Computed values

RPBE run on the Σ21 (111) twist grain boundary in fcc Cu (remark: not checked against measurements) finished: interfacial work of separation = 1.93 J m-2
RPBE//rev-vdW-DF2 run on reaction Ir(acac)3(g) + 57/4 O2(g) → Ir(s) + 9 CO2(g) + 6 CO(g) + 21/2 H2O(g), acac: acetylacetonate (remark: this method missed its lab check, putting depositions too far uphill) finished: electronic energy change of the reaction, ΔE = -53.02 eV, reaction free energy at 200 °C with each gas at 1 bar = -60.58 eV, reaction free energy at 300 °C with each gas at 1 bar = -62.09 eV, reaction free energy at 400 °C with each gas at 1 bar = -63.61 eV
PBE0-D3(BJ)//ωB97X-D3(BJ) run on gas-phase dissociative electron attachment e⁻ + Nb(NtBu)Br2 → NbBr2⁻ + NtBu (remark: not checked against measurements; a ground state's spin is unsure) finished: thermodynamic energy threshold E_thr at 0 K = 3.56 eV
r²SCAN ΔSCF on r²SCAN+rVV10 geometries run on adsorbate-free Mo (110) facet, N atom (in C8H24N4Ta; bonded to 2 C and Ta, and to Mo of the surface; one of 3 alike) of the adsorbed product of the step Ta(NMe2)5 → Ta(NMe2)4* + NMe2*, at a coverage of 0.89/nm² (remark: its lab check passed, but had no case like this; the product may have lower forms) finished: N 1s XPS peak position on a Fermi-referenced binding-energy scale calibrated with one measured line = 399.19 eV
HSE06-D3//r²SCAN+rVV10 run on SiMe3F adsorbed on bare α-Al2O3(0001), 0.73 intact molecules per nm² (remark: not checked against measurements; at best metastable, as a reacted form is lower in r2SCAN+rVV10) finished: adsorption energy E_ads (negative = exothermic) = -1.51 eV
HSE06 on r²SCAN geometries run on a-InGaZnO (In:Ga:Zn = 2:1:1), O atom (bonded to 2 In and 1 Ga; to 1 In, 1 Ga and 1 Zn without the defect; 2.17 Å from the defect) at an O vacancy holding one H (charge -1; as H on metal; the missing O was bonded to 3 In and 1 Ga; nearest metals In at 1.8 Å, In at 2.4 Å, Ga at 2.6 Å, In at 3.5 Å and In at 3.6 Å) (remark: such values missed their lab check; a learned potential made the glass; it may ionize in a larger cell; metals trap two of the electrons, and in HSE06 such forms are almost never as stable as charge +1; includes a lasting rearrangement of the glass) finished: C_Q(¹⁷O) = 5.48 MHz
r²SCAN run on (Be, Zr)-codoped w-AlN with Be on 12.5% and Zr on 12.5% of cation sites, fully relaxed, single Al₃₆Be₆Zr₆N₄₈ SQS (remark: linear only in small strains) finished: vL along c at constant D = 8.88 km/s
rev-vdW-DF2 run on surface reaction Al(C₂H₅)₃I_ads → Al(C₂H₅)₂I_ads + C₂H₅_ads on Al₃Ti(110), Al termination (remark: this method puts whole depositions too far uphill) finished: ΔE_rxn (species adsorbed separately) = -0.31 eV
rev-vdW-DF2 run on Mo(cyclo[CCHCHCHCH])Cp adsorbed on Si-terminated hexagonal MoSi2(10-11) finished: nearest surface Si distance from adsorbate Mo = 2.48 Å, shortest adsorbate-surface Mo-Mo bond length = 3.22 Å, nearest surface Si distance from adsorbate C = 1.92 Å, longest Mo-C bond length in the adsorbate = 2.38 Å, maximum C–C bond distance in the adsorbate = 1.50 Å
r²SCAN run on niobium nitride (NbN) (P6̄m2, no. 187), bound H–vacancy pair, with the vacancy on the Nb site,, H adjacent to 2 Nb and 4 N, including the cost of creating the Nb vacancy, relative to gas-phase H₂ and pure niobium (remark: not checked against measurements) finished: E_sol (no ZPE) = 3.65 eV, ZPE-corrected solution energy = 3.77 eV
ωB97M-V//ωB97X-D3(BJ) run on gas-phase DEA channel Fe(CO)(NO) + e⁻ → Fe(NO)⁻ + CO (remark: not checked against measurements; spin-contaminated) finished: thermodynamic energy threshold E_thr at 0 K = -0.04 eV
r²SCAN on r²SCAN+rVV10 geometries run on O-precovered Ru(0001) (0.25 ML, hcp sites, 2×2), surface Ru atom (bonded to 9 Ru, and to Si of the adsorbate; 1.2 Å below the adsorbate-free surface's top heavy atom) beside reacted Si(nPr)Cl3 (split into C3H7ClSi (on O and Ru) and 2 × Cl (on Ru)), at a coverage of 0.99/nm² (remark: other products may be lower) finished: ground-state Bader charge of Ru = -0.31 e, Ru Bader charge (core-hole state, incl. hole charge) = -0.61 e
r²SCAN+rVV10 run on Ag_ad on free-standing ML 2H-MoS₂ (remark: such values missed their lab check) finished: trap level Et − Ev (+1/0) = 1.03 eV, trap depth Ec − Et (+1/0) = 0.74 eV, (+1/0) charge transition level relative to the vacuum level = -5.13 eV, trap level Et − Ev (0/−1) = 2.15 eV, trap depth Ec − Et (0/−1) = -0.39 eV, (0/-1) charge transition level relative to the vacuum level = -4.01 eV
r²SCAN run on W (Im-3m), free-standing 1.83 nm thick (111) film, 20 atomic layers (remark: this method missed its lab check on elements' work functions) finished: Φ = 4.23 eV
ωB97X-D3(BJ) run on gaseous CrF3, name: chromium trifluoride finished: vibrational wavenumber in the harmonic approximation (mode 1 out of 6, lowest first) = 84 cm^-1, vibrational wavenumber in the harmonic approximation (mode 2 out of 6, lowest first) = 178 cm^-1, vibrational wavenumber in the harmonic approximation (mode 3 out of 6, lowest first) = 182 cm^-1, vibrational wavenumber in the harmonic approximation (mode 4 out of 6, lowest first) = 691 cm^-1, vibrational wavenumber in the harmonic approximation (mode 5 out of 6, lowest first) = 766 cm^-1, vibrational wavenumber in the harmonic approximation (mode 6 out of 6, lowest first) = 768 cm^-1
harmonic transition-state theory on optB88-vdW//rev-vdW-DF2 run on the reaction WOF4* → WOF3* + F* on Si-terminated tetragonal WSi2(112) (remark: the same calculation in rev-vdW-DF2 missed its lab check on barriers; the saddle is mainly another motion than the bond's breaking) finished: log10 of the rate constant of the forward reaction in s⁻¹ at 200 °C = 11.6, log10 of the rate constant of the forward reaction in s⁻¹ at 300 °C = 11.8, log10 of the rate constant of the forward reaction in s⁻¹ at 400 °C = 11.8, log10 kb (s⁻¹ per site, unit coverages) at 300 °C = -7.6, log10 of the reactive sticking coefficient at 300 °C = 0.0
RPBE//r²SCAN+rVV10 run on (101)-oriented SiO₂ in the alpha-cristobalite phase with 4.9 surface F atoms per nm², etch step (*O)SiF3 + H(g) → *OH + SiF3(g) (H• breaking the last Si-O back bond, from the O side; once the site has reacted with 2 HF), supercell cross-section 1.63 nm² (remark: not checked against measurements; a better way to the gas may need less) finished: energy required to desorb the volatile reaction product = -0.09 eV
HSE06 on r²SCAN geometries run on low-density amorphous InGaZnO₄ (5.24 g/cm³), In atom (neighbours O at 2.08, 2.09, 2.10, 2.16 and 2.34 Å; nearest metal Ga at 2.99 Å; 2.96 Å from the defect) at an O vacancy holding two H (charge +1; as two H on metals; the missing O was bonded to 2 Ga and 2 Zn; nearest metals Ga at 1.8 Å, Zn at 2.1 Å, Ga at 2.7 Å, Zn at 3.0 Å and Zn at 3.6 Å) (remark: a learned potential made the glass; the structure isn't a minimum in HSE06; this method's Ga and In couplings were 30 to 70% too small in two measured radicals; the isotropic part lacks core polarization; this form is never the stable one in HSE06) finished: isotropic hyperfine parameter a for In-115 = -38.5 MHz, weakest principal hyperfine coupling to the indium-115 nucleus = -37.7 MHz, principal hyperfine parameter Aii of ¹¹⁵In (second largest in magnitude) = -38.1 MHz, ¹¹⁵In HFCC (largest-magnitude principal component) = -39.6 MHz
r²SCAN on HSE06 geometries run on monoclinic HfO₂, copper at an interstitial site, charge +2, spin 1/2, about Ci symmetry, nucleus: Hf with 7 O at 2.04 to 2.23 Å and 1 Cu at 2.55 Å, 2.55 Å from the atom with the most spin, mean of 2 alike (remark: hardly checked against measurements for such a metal; the isotropic part lacks core polarization) finished: isotropic hyperfine coupling constant of ¹⁷⁷Hf = -5.89 MHz, ¹⁷⁷Hf anisotropic hyperfine parameter b (A∥ = a + 2b) = -0.32 MHz
HSE run on KHgAs (P63/mmc), r2SCAN structure (remark: without dispersion, so weakly bound layers or chains may lie too far apart; its Fermi surface is small, so slight doping could change this greatly; it has a gap, or nearly one, in some functional, so may be no metal) finished: ρλ along the a axis at constant λ = 373 ×10⁻¹⁶ Ω m², ρ₀λ product along c (constant mean free path approximation) = 7110 ×10⁻¹⁶ Ω m², resistivity scaling figure of merit ρλ (constant-λ approximation, from orientation-averaged σ) = 545 ×10⁻¹⁶ Ω m²
r²SCAN + a Boltzmann size-effect model run on L12 ScPd₃, (111) single crystal, transport along [101̄], fully diffuse surface scattering (p = 0) (remark: not checked against measurements; its bulk resistivity comes from a calculation that missed its lab check) finished: film resistivity ρ at t = 5 nm, T = 295 K = 30.7 μΩ cm, film resistivity ρ at t = 10 nm, T = 295 K = 21.7 μΩ cm, film resistivity ρ at t = 20 nm, T = 295 K = 16.5 μΩ cm
r²SCAN run on C (Fd3̄m, no. 227), tensile axis ∥ [211], all other σij = 0 finished: interatomic distance for the most elongated C–C neighbor pair under 12.5% tensile strain = 1.762 Å, interatomic distance for the most elongated C–C neighbor pair under 15% tensile strain = 1.846 Å
r²SCAN run on amorphous Ga-Zn oxide (Ga:Zn = 1:5), H atom (neighbours Zn at 1.69 Å (which has 3 O), Zn at 1.70 Å (4 O); nearest O at 2.44 and 2.62 Å) at interstitial H (charge 0; as H on metal; nearest metals Zn at 1.7 Å, Zn at 1.7 Å, Ga at 2.9 Å, Zn at 3.0 Å and Zn at 3.1 Å) (remark: a learned potential made the glass; the structure isn't a minimum in HSE06; this form is never the stable one in HSE06) finished: s-orbital spin population in the atom's PAW sphere = 0.095 electrons
optB88-vdW//r²SCAN+rVV10 run on bare TiN(100), reaction Ta(NMe2)5 → C10H29N5Ta* + H* (by C-H scission, with the H going to the surface's N; Ta(NMe2)5 = pentakis(dimethylamido)tantalum), 1.16 nm² cell (remark: r2SCAN+rVV10 missed its lab check on barriers; crowded by its periodic images) finished: activation energy from the adsorbed state = 1.12 eV, energy of the transition state with respect to the separated reactants = -0.67 eV